First-principles data

DFT (r2SCAN) predicts that Mn1 Ni1 Zr6 [I4/mmm] has a mass density of 7.001 g/cc, an average nearest-neighbor distance ⟨d_NN⟩ of 2.859 angstrom, an a-axis length of 4.561 angstrom, a unit cell dimension c of 15.07 angstrom and a ⟨d⟩ from the Mn site to its 8 NNs of 2.770 angstrom. PET-OMat-S (machine-learned potential) gives WNi8 [I4/mmm] (+1.2% uniaxial strain along [100]) an atomic volume of 11 Å^3/atom.